Simulation summary

| Compound | Case | Method | Ge(central)–N(leaving) Wiberg index | Intrinsic atomic orbital (IAO) charge on the Ge center [e] | Charge of the departing N atom in the intrinsic atomic orbital basis [e] |
|---|---|---|---|---|---|
| second intermediate in the aqueous cleavage of the Ge-N bond of Ge(OH)3-NH2 (a cluster model of the oxidised surface of a nitride of Ge) by HF2⁻ | 3 further explicit waters, etchant at 1 mol/L, associative path; at this point: adduct | ωB97M-V/SMD//B3LYP-D4 | 0.46 | 1.73 | -0.74 |